Computed values

Q: What does BLYP+D3(BJ) give for the (100) surface of CsMgBi [No. 129] (7.5 Å thick) (remark: doubtful: it includes the strain energy of another functional's geometry)?
A: The surface energy per unit area is 0.61 J/m².